## (21-31) twin in hcp Ru doped with B at the boundary, areal solute density 1/0.93 nm⁻²
GGA-PBEsol results
remark: the same calculation in r2SCAN missed its lab check
min E_seg vs. interstitial solute in bulk Ru (E_seg < 0: segregation favored): -2.46 eV